1. monoclinic HfTe2S (space group P2_1/m, no. 11): HSE06+D3(BJ) lowest optical phonon at the zone centre (negative if imaginary) 62.24 cm⁻¹
2. HfIr (space group P4/mmm), on the lattice of NbIr: r²SCAN lowest optical phonon at the zone centre (negative if imaginary) 129.3 cm⁻¹
3. tetragonal MgTi2W (space group P4/mmm, no. 123): SevenNet-0 (machine-learned potential) (remark: doubtful: it relaxed to a cell whose proportions differ from the given one's by over 8%) lowest optical phonon at the zone centre (negative if imaginary) 79.14 cm⁻¹
4. WIr2Cu (space group I4/mmm): r²SCAN lowest optical phonon at the zone centre (negative if imaginary) 129.1 cm⁻¹
5. monoclinic TlAuI2 (space group C2/m, no. 12), -1% uniaxial strain parallel to [001]: r²SCAN lowest optical phonon at the zone centre (negative if imaginary) 26.50 cm⁻¹, mean electronic relative permittivity 5.113, long-wavelength refractive index (mean over directions) 2.261
6. orthorhombic V2TaSn (space group Cmcm, no. 63), (001) biaxial strain, ε = -0.75%: r²SCAN lowest optical phonon at the zone centre (negative if imaginary) 88.23 cm⁻¹
7. Ga3AsN2 (space group Cmc21): PET-MAD-S 1.6 (machine-learned potential) lowest optical phonon at the zone centre (negative if imaginary) 94.74 cm⁻¹
8. tetragonal Au4Al2Sn3BiSb2 (space group I-42m, no. 121), with the lattice vectors of Au4In2Sn3BiSb2: PBEsol lowest optical phonon at the zone centre (negative if imaginary) 33.57 cm⁻¹